Computed values

crystal & case & functional & remark & s-projected atomic spin population (PAW sphere) [electrons] & np↑ − np↓ within the atomic PAW sphere [electrons] & spin-up minus spin-down d occupation in the atom's PAW sphere [electrons] \\
\hline
amorphous InGaZnO4 & In atom (neighbours O at 2.02, 2.10, 2.11 and 2.12 Å; nearest metal Ga at 3.15 Å; 2.68 Å from the defect) at interstitial H (charge 0; as H on metal; nearest metals Zn at 1.7 Å, In at 2.1 Å, In at 2.7 Å, In at 3.1 Å and Ga at 3.3 Å) & DFT-r2SCAN & a learned potential made the glass; the structure isn't a minimum in HSE06; this form is never the stable one in HSE06 & -0.003 & -0.003 & -0.001 \\